First-principles data

| Compound | Space group | Method | Mass per unit volume [g/cc] | Signed distance to the hull of all other phases (positive above) [meV/atom] | Cohesive energy (E_coh) [eV/atom] | Electronic density of states at the Fermi level N(EF) [per eV per atom] |
|---|---|---|---|---|---|---|
| La2BN4 | C2/m | DFT-r2SCAN | 5.15 | 78 | 6.02 | 0.19 |